Calculated properties

Q: What does r2SCAN+rVV10 give for wurtzite Al0.83Sc0.17N with Y on 8.33% of the cation sites (stress-free, one quasi-random Al36Sc8Y4N48 cell) (remark: this method missed its lab check)?
A: The optical dielectric constant normal to the c-axis is 4.85 and the ε∞ parallel to c is 5.04.

Q: What does PBEsol give for wz-Al0.75Sc0.25N with a cation-site Ga concentration of 16.7% ((0001) film at -2% biaxial strain, one quasi-random Al28Sc12Ga8N48 cell) (remark: the same calculation in r2SCAN+rVV10 missed its lab check)?
A: The optical dielectric constant normal to the c-axis is 5.37 and the ε∞ parallel to c is 5.62.